DFT results

gaseous AlMe(iPr), name: isopropyl(methyl)aluminium by ωB97M-V//ωB97X-D3(BJ) → adiabatic ionisation potential (AIP) 5.90 eV
freestanding (101)-oriented ZrO2 thin film 8 cation layers thick, cut from the ferroelectric orthorhombic Pca2_1 phase, P along c, 1 F⁻ adsorbed on the P+ surface and 1 F substituting for O on the P− surface per 37 Å² by HSE06 on r2SCAN+rVV10 geometries (remark: not checked against measurements; the k-mesh can miss a band edge) → electron affinity from the bulk CBM at the positive polar surface 2.11 eV, EA (bulk band edge, negative polar face) 2.78 eV
single Ru adatom atop a coherently strained Mo monolayer on Ru(0001) by transition-state theory on r2SCAN+rVV10 (remark: not checked against measurements; the added element's arrangement is assumed) → jump rate per path along the easiest diffusion direction at 25 °C 180000 s⁻¹, jump rate per path along the easiest diffusion direction at 100 °C 5e+06 s⁻¹, jump rate per path along the easiest diffusion direction at 250 °C 2.2e+08 s⁻¹, jump rate per path along the easiest diffusion direction at 400 °C 1.8e+09 s⁻¹
gas-phase reaction Hf(CH3O)3Cp + cyclo[NHSiH2NHSiH2] → Hf(cyclo[NSiH2NHSiH2])(CH3O)3 + CpH, second reactant: a molecular model of a silazane ring of two Si; surface modeled: silicon nitride by transition-state theory with Eckart tunneling on ωB97M-V//ωB97X-D3(BJ) (remark: not checked against measurements; a structure keeps a stray imaginary mode) → log10 rate constant (cm3 molecule-1 s-1, 100 °C, high-P limit) -29.2, log10 rate constant (cm3 molecule-1 s-1, 200 °C, high-P limit) -26.4, log10 rate constant (cm3 molecule-1 s-1, 300 °C, high-P limit) -24.5, log10 rate constant (cm3 molecule-1 s-1, 400 °C, high-P limit) -23.1
dicobalt hexacarbonyl tert-butylacetylene adsorbed on Ge(100)-(2×1), with one H on each dimer atom, adsorbed without dissociation, 0.78/nm² by r2SCAN+rVV10 (remark: not checked against measurements) → binding energy to the surface (negative if bound) -0.65 eV
dissociative electron ionisation of an isolated MoF2(NH2) molecule giving neutral MoF(NH2), F⁺ and 2 outgoing electrons by r2SCAN-D4//ωB97X-D3(BJ) (remark: not checked against measurements) → thermodynamic threshold energy at 0 K 23.06 eV
methylated a-SiO2 (SiOCH model) with 2.8 Si-CH3 and 1.4 OH per nm², reaction C3H9Si* + H2 → C3H10Si + H* at a full inhibitor layer of (dimethylamino)trimethylsilane (bound by SiMe3(NMe2) + H* → SiC3H9* + C2H7N; 0.7 per nm²), 10 Pa gas pressure, 1.45 nm² cell by transition-state theory on HSE06-D3(BJ)//r2SCAN+rVV10 (remark: r2SCAN+rVV10 missed its lab check on layers' densities and losses; one patch of a glass that a learned potential made; the slab may have a lower form) → Arrhenius activation energy for reaction from the adsorbed state (250 °C) 2.59 eV, base-10 logarithm of the unimolecular rate constant from the adsorbed state in s⁻¹ at 250 °C -16.1, common logarithm of the rate coefficient for the reverse process (per second) at 250 °C -4.0, Arrhenius activation energy for product desorption into the gas phase at 250 °C 0.46 eV, log10 of the first-order rate constant for desorption of the gaseous product in s⁻¹ at 250 °C 11.3, log10 of the probability of reaction per gas-surface collision at 250 °C -27.8
rock-salt GaN co-doped with 4.17 at.% Zn and 4.17 at.% Hf (cation basis), relaxed lattice parameters and positions (zero stress), one Ga44Zn2Hf2N48 SQS, no configurational averaging by DFT-LDA (remark: not checked against measurements) → lattice parameter a 4.206 Å
regular Hf-O bond near the interface of amorphous HfO2 on monolayer WS2, 2.2 Å into the amorphous HfO2 from interface 1, total charge 0, reaction: Hf-O + H2 → Hf-H + H-O by r2SCAN+rVV10 + harmonic transition-state theory (remark: one path at one site in one model; only H's modes are counted; no tunnelling; not checked against measurements) → KIE (k_H/k_D) of the forward reaction at 125 °C 2.5, KIE (k_H/k_D) of the forward reaction at 400 °C 2.1, k_H/k_D for the reverse reaction at 125 °C 2.6, k_H/k_D for the reverse reaction at 400 °C 1.9
reaction Ir(EtCp)(chd)* → Ir(chd)* + (EtCp)* on Ir(111) precovered with 1.2 (EtCp) per nm², 1.61 nm² cell, chd: 1,3-cyclohexadiene by optB88-vdW//rev-vdW-DF2 (remark: the same calculation in rev-vdW-DF2 missed its lab check on clean surfaces' barriers; DFT didn't follow the whole path; the saddle is mainly another motion than the bond's breaking; the clean surface's value is doubtful) → ΔΔE_TS (covered − clean, each vs. gas phase) 0.45 eV
low-density a-InGaZnO4 (ρ = 4.75 g/cm³), In atom (bonded to 6 O; 3.32 Å from the defect) at interstitial H (charge -1; as H on metal; nearest metals In at 1.9 Å, Zn at 1.9 Å, In at 2.3 Å, Ga at 3.1 Å and In at 3.3 Å) by LAK on r2SCAN geometries (remark: such values missed their lab check, which had only other elements; a learned potential made the glass; usually not the lowest form at this charge; includes a lasting rearrangement of the glass) → QCC C_Q for In-115 -134 MHz
scission of surface-bound CH3C into surface-bound CH3 and a carbon adatom on Mo(321) by optB88-vdW//rev-vdW-DF2 (remark: the same calculation in rev-vdW-DF2 missed its lab check) → activation energy from the adsorbed reactant 1.09 eV
monoclinic As2Se3 [P21/c], B on As's site, on the 4e site with 3 Se neighbours at a mean 2.42 Å by DD-RSH-CAM (remark: a charge may not be stable; a lower state may be missing) → (0/2-) charge transition level above the VBM 2.11 eV, (0/2-) charge transition level below the CBM 0.07 eV
monoclinic HfO2 [P21/c], interstitial H next to interstitial N, charge +1, spin 1/2, about C1 symmetry, nucleus: O with 4 Hf at 2.15 to 2.27 Å, 2.58 Å from the atom with the most spin by DD-PBE0 on HSE06 geometries (remark: this charge is never the stable one) → isotropic ¹⁷O HFCC -16.1 MHz, anisotropic ¹⁷O hyperfine coupling constant b (A∥ = a + 2b) -6.53 MHz, nuclear quadrupole coupling constant of ¹⁷O -0.73 MHz, ∫(ρ↑ − ρ↓) dV over the atom's Voronoi cell 0.037 electrons
In adatom on a free-standing 1H-MoSe2 monolayer containing a single top-layer Se vacancy by r2SCAN+rVV10 (remark: this method missed its lab check) → E_ads at the most favorable site, referenced to the isolated atom, positive for binding 2.59 eV, saddle-point energy for passing through, measured from the free-atom limit 2.80 eV, energy relative to bulk In at its deepest site 0.05 eV, energy relative to bulk In at the transition state for passing through 5.45 eV, energy relative to an adatom on the pristine sheet at its deepest site -1.38 eV, energy at the through-sheet saddle point with respect to an adatom on the defect-free sheet 4.01 eV
the reaction WCp2* → W(cyclo[CCHCHCHCH])(Cp)* + H* on W(110) by RPBE//rev-vdW-DF2 → activation energy from the adsorbed reactant 0.43 eV
Cl on Se's site in free-standing monolayer MoSSe (Janus 2H) by rev-vdW-DF2 (remark: such values missed their lab check) → (+/0) charge transition level above the VBM 1.05 eV, (+/0) charge transition level below the CBM 0.57 eV, (+1/0) transition level referenced to vacuum -4.81 eV, (0/-) charge transition level above the VBM 1.85 eV, (0/-) charge transition level below the CBM -0.24 eV, (0/-1) transition level referenced to vacuum -4.01 eV
polar orthorhombic (Pca21) HfO2 with La on 6.25% of the cation sites, Al on 6.25% of the cation sites and compensating vacancies on 3.12% of the O sites, stress-free, one quasi-random Hf28La2Al2O62 cell, single domain, axis 1 the long one and 3 along the polarization as counted from fluorite by GGA-PBEsol (remark: not checked against measurements; the polar phase is strongly distorted) → d33 piezoelectric coefficient -2.5 pm/V, d31 piezoelectric coefficient -1.5 pm/V, d32 piezoelectric coefficient -4.0 pm/V, d15 piezoelectric coefficient -3.3 pm/V, d24 piezoelectric coefficient 11.9 pm/V, d33,f (clamped film, along c) -4.22 pm/V
Sn_Se in free-standing puckered monolayer SnSe by HSE06 hybrid DFT (remark: such values missed their lab check) → (0/-) charge transition level above the VBM 1.01 eV, (0/-) charge transition level below the CBM 0.59 eV, (0/-1) transition level referenced to vacuum -3.77 eV, (-/2-) charge transition level above the VBM 1.31 eV, (-/2-) charge transition level below the CBM 0.29 eV, (-1/-2) transition level referenced to vacuum -3.46 eV
the aqueous equilibrium [Au(H2O)2]⁺ + C6H5N3 ⇌ [Au(C6H5N3)(H2O)]⁺ + H2O, ligand, in any protonation state: benzotriazole by PBE0-D3(BJ)/SMD//B3LYP-D4 with 12 explicit outer waters (remark: the same calculation in ωB97M-V/SMD missed its lab check; the method's mean absolute error on like measurements is 2.2 log units) → lg K for complex formation at 25 °C 9.9
gas-phase dissociative ionization e⁻ + InBr3(thf) → InBr2(thf) + Br⁺ + 2 e⁻, thf: tetrahydrofuran by r2SCAN-D4//ωB97X-D3(BJ) (remark: not checked against measurements) → thermodynamic threshold energy at 0 K 15.20 eV
Al2SiO5 in non-crystalline form, reaction Si-O + NH3 → Si-NH2 + H-O of one molecule with one Si-O bond, at one 1.57 Å bond picked for a low transition state, with the attacked Si bonded to 4 O, and the leaving O to 1 Si and 1 Al at an angle of 147° to the bond, with the molecule beside it, before it reacts by r2SCAN+rVV10 (remark: a learned potential made the glass; other bonds change too) → Si–O distance (attacked atom to leaving atom) 1.58 Å, d(Si–N) between the attacked atom and the N from the molecule 2.95 Å, separation of the migrating hydrogen from the molecule-derived nitrogen 1.03 Å, distance d(O–H) between the leaving and transferred atoms 1.89 Å
free pair of neutral silicon and krypton atoms, most stable electronic state found, E = 0 for the dissociated atoms by scalar-relativistic MP2 (remark: not checked against measurements) → potential energy of interaction with the atoms 0.2 Å apart 9522.1 eV, potential energy of interaction with the atoms 0.25 Å apart 5920.9 eV, potential energy of interaction with the atoms 0.3 Å apart 3849.4 eV, potential energy of interaction with the atoms 0.35 Å apart 2627.0 eV, potential energy of interaction with the atoms 0.4 Å apart 1876.8 eV, potential energy of interaction with the atoms 0.45 Å apart 1392.1 eV
gas-phase dissociative electron attachment e⁻ + Ru(Me-amd) → Ru⁻ + Me-amd, Me-amd: N,N'-dimethylacetamidinato by PBE0-D3(BJ)//ωB97X-D3(BJ) (remark: not checked against measurements; a ground state's spin is unsure; an atom's spin-orbit lowering may be too small) → thermodynamic threshold energy at 0 K 1.89 eV
the reaction SiH4* → SiH3* + H* on Si-terminated tetragonal MoSi2(112) precovered with 4.0 N(CH3)2 per nm², 1.24 nm² cell by rev-vdW-DF2 (remark: this method missed its lab check on clean surfaces' barriers; the saddle has no imaginary mode on a rigid slab) → activation energy from the adsorbed reactant 0.94 eV, apparent activation energy relative to the gas-phase reactant 0.70 eV, ΔΔE_TS (covered − clean, each vs. gas phase) 0.46 eV
Ca(allyl)(g) → Ca(g) + allyl(g) by B2GP-PLYP-D3(BJ)//ωB97X-D3(BJ) (remark: not checked against measurements) → bond strength (BDE, 0 K) 1.47 eV
Ni2 Si2 Y1 [I4/mmm, #139], monocrystalline, zero surface specularity, mean over crystallographic orientations by PBEsol + a Boltzmann size-effect model (remark: not checked against measurements; its bulk resistivity comes from a calculation that missed its lab check) → film resistivity ρ at t = 5 nm, T = 295 K 28.5 uOhm cm, film resistivity ρ at t = 10 nm, T = 295 K 23.0 uOhm cm, film resistivity ρ at t = 20 nm, T = 295 K 20.2 uOhm cm, film resistivity ρ at t = 50 nm, T = 295 K 18.5 uOhm cm
•Ga≡N3 defect near the interface of Si3N4 on polar-face GaN, 0.6 Å into the GaN from interface 1, the Ga face, (0001), of GaN against Si3N4, total charge 0, reaction: Ga• + H2 → Ga-H + H by LC-ωPBE (remark: one path at one site in one model; a route with other bond changes is lower; the released atom ends up bonded, not free; an end point may not be fully relaxed; more than one step, with one saddle converged; not checked against measurements) → reverse energy barrier 0.29 eV
cubic Dy2O3, Al_Dy defect, substitutional 8a site bonded to 6 O, mean bond length at the site 2.28 Å, atoms exchanged with the pure elemental phases by rev-vdW-DF2 with HSE06 band edges (remark: the guest's 4f shell is frozen; not checked against measurements) → ΔH_f (E_F = E_VBM + E_g/2) 2.36 eV, thermodynamically stable charge state at E_F = E_VBM + E_g/2 0.00 e
am-Ga2O3, O atom (bonded to 3 Ga; 2.29 Å from the defect) at an O vacancy holding one H (charge +1; as H on metal; the missing O was bonded to 3 Ga; nearest metals Ga at 1.8 Å, Ga at 1.9 Å, Ga at 2.4 Å, Ga at 3.3 Å and Ga at 3.6 Å) by r2SCAN meta-GGA (remark: such values missed their lab check; a learned potential made the glass) → C_Q (e²qQ/h) of ¹⁷O 6.10 MHz, quadrupolar asymmetry parameter η_Q 0.28
Al1 N1, P_Al defect, charge -1, spin 1/2, about Cs symmetry, nucleus: Al with 4 N at 1.87 to 1.90 Å, 5.81 Å from the atom with the most spin, mean of 2 alike by PBEsol on HSE06 geometries (remark: this charge is never the stable one) → ²⁷Al quadrupolar coupling constant 1.96 MHz, ∫(ρ↑ − ρ↓) dV over the atom's Voronoi cell 0.003 electrons
loss of Br⁺ from gas-phase LaCl2Br⁺ leaving neutral LaCl2 by ωB97M-V//ωB97X-D3(BJ) (remark: not checked against measurements) → dissociation energy at 0 K 6.65 eV